Within HSE06, the Li2CdSiS4 (100) surface (No. 82) (5.6 Å slab) is found to have an electron affinity χ of 2.62 eV.
the monoclinic zinc diarsenide (001) surface (7.8 Å slab) was studied in HSE06, where its electron affinity χ equals 3.66 eV.
the LiCNS (010) surface (No. 62) (3.6 Å slab) was studied in r2SCAN, where its electron affinity χ equals 1.70 eV.
A nanosheet of CrSeI (No. 11) (number of layers: 2) was studied in r2SCAN, where its electron affinity χ equals 4.55 eV.